Crystal, Space group, System, Functional, Density of electronic states g(E) within roughly 0.2 eV on either side of the Fermi level [states/eV per atom]
Mg₂Ga, R32, "(10-10) surface plane, 6.2 Å film", HSE06, 0.359